Computed values

formula	space group	case	theory	result
Ge2 Mo1 Si4 Zr2	C222, #21	-	PET-OMat-S (machine-learned potential)	formation energy -0.43 eV/atom
Cd4 Pb1 Se5	R3m, #160	on the lattice of PbCd4S5	r2SCAN	hole mass (harmonic mean over directions) 0.728 m_e
CH6N4O4	P2_1/c, #14	at 6 GPa	HSE06+D3	longest distance from O to its first shell of neighbours 1.252 Å; change in volume -15.93 %
MnAl6	Cmcm	+2.4% shear strain between [001] and [100]	r2SCAN	density of states within about 0.4 eV of the Fermi level 0.314 states/eV per atom; energy relative to the unstrained cell 1.740 meV/atom; shear stress 1.547 GPa